First-principles data

When C on Si's site next to a vacancy of Si in diamond cubic Si (space group Fd-3m) (charge +1, spin 1/2, about C3v symmetry, nucleus: Si with 4 Si at 2.35 to 2.38 Å, 3.4 Å from the atom with the most spin, mean of 3 alike) is calculated with r2SCAN on HSE06 geometries (remark: sensitive to the k-mesh), the atomic spin population (Voronoi partitioning) is 0.047 electrons.